Formula & Case & Functional & Remark & Alloy formation energy referenced to the corresponding WMoTe$_{4}$ and WMoSe$_{4}$ sheets [meV/atom] \\
\hline
ordered W$_{0.5}$Mo$_{0.5}$Te$_{1.25}$Se$_{0.75}$ & sheet & Stillinger-Weber (force field) & - & 35.35 \\
ordered W$_{0.5}$Mo$_{0.5}$TeSe & sheet & vdW-DF-cx & doubtful: it includes the strain energy of another functional's geometry & 10.73 \\